Computed values

When Gd2SiI2 in P-3m1, trigonal is calculated with r2SCAN+rVV10, the VBM-referenced center of mass of the occupied I 5p partial DOS is -3.33 eV.